Task: estimate the GGA-PBE result for CuInTe2 [C2/m] (+0.5% biaxial strain in the (100) plane).
Answer: density of states within about 0.2 eV of the Fermi level 0.660 states/eV per atom, mean Fermi velocity 5.688 10⁵ m/s, energy relative to the unstrained cell 0.174 meV/atom and mean in-plane stress, positive in tension 0.367 GPa

Task: estimate the DFT-LDA result for MnCoNi6 [P4/mmm, no. 123] (-0.8% (001) biaxial strain).
Answer: density of states within about 0.2 eV of the Fermi level 1.269 states/eV per atom, spin polarisation near the Fermi level -54.75 % and largest spin moment on one atom 3.134 μB

Task: estimate the DFT-LDA result for SiC [P3m1, no. 156].
Answer: density of states within about 0.2 eV of the Fermi level 0.273 states/eV per atom

Q: What does GGA-PBE give for ordered Si0.5Sn0.5 [P-3m1, no. 164]?
A: The density of states within about 0.2 eV of the Fermi level is 0.253 states/eV per atom, the shear modulus (Hill average) is 22.38 GPa, the Young's modulus (Hill average) is 58.07 GPa, the elastic constant C11 is 69.71 GPa, the elastic constant C12 is 36.06 GPa and the elastic constant C13 is 28.45 GPa.